DFT results

r2SCAN predicts that U₃Fe₄Ge₄ in Immm has a magnetic moment at the Fe site of 2.69 μ_B.
r2SCAN predicts that Nb₃Co₆Si₂ in Im3̄m has a magnetic moment at the Nb site of -0.11 μ_B and a magnetic moment at the Co site of 0.60 μ_B.
r2SCAN predicts that Ti₁₂CoIn₃ in P4/mmm has a magnetic moment at the Co site of -1.49 μ_B.
r2SCAN predicts that Cs₂CuU₃O₁₂ in R3̄m has a magnetic moment at the Cu site of 0.86 μ_B and a magnetic moment at the U site of 0.03 μ_B.
r2SCAN predicts that NaTlRuF₆ in P312 has a magnetic moment at the Ru site of 1.19 μ_B.
r²SCAN+U predicts that ZnSnVF₆ in P3̄1c has a magnetic moment at the V site of 2.28 μ_B.
r2SCAN predicts that Na2ScNpS4 in P2/m has a magnetic moment at the Sc site of 0.05 μ_B and a magnetic moment at the Np site of 3.59 μ_B.
r²SCAN+U+rVV10 gives Cu2FeBr4 in I-42m a magnetic moment at the Cu site of 0.05 μ_B, a magnetic moment at the Fe site of 3.49 μ_B and a magnetic moment at the Br site of 0.04 μ_B.
r2SCAN predicts that Hf₄NiIr₃ in I4/mmm has a magnetic moment at the Ni site of 0.26 μ_B.
r2SCAN predicts that Ac₂AgPuO₈ in P1̄ has a magnetic moment at the Pu site of 1.01 μ_B.
r2SCAN predicts that Rb₂Pt₃PuO₁₂ in R3̄m has a magnetic moment at the Pt site of 0.27 μ_B and a magnetic moment at the Pu site of 1.21 μ_B.
r²SCAN+rVV10 predicts that Cs₃Np₃SnSe₈ in R3̄m has a magnetic moment at the Np site of 3.53 μ_B.